Simulation summary

CdIn₅S₈ (space group F4̄3m, No. 216) / r²SCAN / heat of formation: -0.7 eV/atom
mitrofanovite Pt₃Te₄ / r2SCAN+rVV10 / heat of formation: -0.4 eV/atom